Simulation summary

crystal, space group, case, theory, remark, result
Hf1 N3 V2, P21/m, lattice fixed to that of HfTi2N3, rev-vdW-DF2, -, electronic density of states near the Fermi level (within about 0.4 eV) 0.569 states/eV per atom
Co1 Fe2 Mn3, P2/m, -, PBEsol+SOC, -, electronic density of states near the Fermi level (within about 0.4 eV) 1.296 states/eV per atom; largest local spin magnetic moment μ_spin 1.222 μB; maximum on-site orbital magnetic moment (absolute value) 0.012 μB
Ni2AgCu6Sn3, Imm2, at 10 GPa, SG4, -, electronic density of states near the Fermi level (within about 0.4 eV) 0.374 states/eV per atom
As4 Ge1 Sn1 Zn2, Ama2, -, MS-PBEl, -, electronic density of states near the Fermi level (within about 0.4 eV) 0.107 states/eV per atom
HfNbS4, P-3m1, +1.6% uniaxial strain along [1-100], MS1, -, electronic density of states near the Fermi level (within about 0.4 eV) 0.347 states/eV per atom
In4 Mn8 Ta3 Ti1, Pm-3m, -, DFT (r2SCAN), doubtful, electronic density of states near the Fermi level (within about 0.4 eV) 0.611 states/eV per atom; spin polarisation near the Fermi level -22.42 %; largest local spin magnetic moment μ_spin 3.494 μB
Al2 Mn1 Pt4 V1, P4mm, -, DFT (r2SCAN), -, electronic density of states near the Fermi level (within about 0.4 eV) 0.386 states/eV per atom; largest local spin magnetic moment μ_spin 3.913 μB
Al2 As3 In4 N3, P3m1, -, DFT (r2SCAN), -, electronic density of states near the Fermi level (within about 0.4 eV) 0.107 states/eV per atom
La2BiTe, Pmmn, -, r²SCAN+SOC, -, electronic density of states near the Fermi level (within about 0.4 eV) 0.524 states/eV per atom; relative energy vs. I41/amd ordering 3.637 meV atom⁻¹
B6 Ru12 Y1, R-3m, -, LDA+SOC, -, electronic density of states near the Fermi level (within about 0.4 eV) 0.691 states/eV per atom
Ir1 O4 Ru1, Pmn21, +1.2% equibiaxial strain in (001), SCAN, "doubtful: the average over energy may be far from the value at the Fermi level itself, and can even change the other way", electronic density of states near the Fermi level (within about 0.4 eV) 0.458 states/eV per atom
Pb2HfNbO6, I4/mmm, -, r²SCAN+SOC, -, electronic density of states near the Fermi level (within about 0.4 eV) 0.458 states/eV per atom
Cu2SiSe3, Cm, -, DFT (r2SCAN), -, electronic density of states near the Fermi level (within about 0.4 eV) 0.117 states/eV per atom
Hf1 Se5 Te5 Zr4, P3m1, -, r²SCAN+rVV10, -, electronic density of states near the Fermi level (within about 0.4 eV) 0.224 states/eV per atom
S7 Sn5, P-3m1, -0.8% equibiaxial strain in (0001), rev-vdW-DF2, -, electronic density of states near the Fermi level (within about 0.4 eV) 0.422 states/eV per atom; mean in-plane stress σ∥ (positive = tensile) -0.711 GPa
As1 Mn8 P2 Sb5, Cm, -, DFT (PBEsol), -, electronic density of states near the Fermi level (within about 0.4 eV) 0.669 states/eV per atom; spin polarisation near the Fermi level -33.20 %; largest local spin magnetic moment μ_spin 2.210 μB